Within RPBE on rescaled rev-vdW-DF2 geometries, W substituting for one Si atom at a depth of 2.6 Å in Si/Ti-terminated Ti5Si3(0001) (remark: the same calculation in rev-vdW-DF2 missed its lab check on pure metals; reference state: run without spin, though it may be magnetic) is found to have a segregation energy (from the like site 5.1 Å deep, negative if this site is favored) of -0.34 eV.

*Hf(NH3)Cl → *Hf(NH3) + *Cl on the Hf/N-terminated HfN(100) facet was studied in r2SCAN+rVV10//rev-vdW-DF2 (remark: the same calculation in rev-vdW-DF2 missed its lab check), where its activation barrier from the adsorbed reactant equals 0.64 eV.

Within harmonic transition-state theory on optB88-vdW//rev-vdW-DF2, SiHCl3(ads) → SiCl3(ads) + H(ads) over Si-precovered (14.4 per nm²) Ru/Si-terminated RuSi(110) of the CsCl type (supercell area of 0.97 nm²) (remark: the same calculation in rev-vdW-DF2 missed its lab check on clean surfaces' barriers; the surface itself rearranges) is found to have a log10 of the backward rate constant in s⁻¹ (300 °C, per site at unit coverages) of 0.2.

Within PBEsol, C diffusion along the Σ17 (530)[001] symmetric tilt grain boundary in bcc Mo (remark: the same calculation in r2SCAN missed its lab check) is found to have an energy of the substitutional C above the most stable state of C there of 1.53 eV and an energy of the interstitial C above the most stable state of C there of 0.00 eV.